Calculated properties

Within PBEsol (partly with r2SCAN force constants) + T-matrix, the Fe interstitial in 4H-SiC (4H polytype, charge -2) (remark: not checked against measurements; the defect's scattering is probably a little low; a charged defect's resonance can depend on the cell's size; from a small supercell, whose images affect the defect strongly) is found to have a lowest resonance frequency of phonon scattering from scattering phase shifts, sharp and broad resonances alike of 6.9 THz.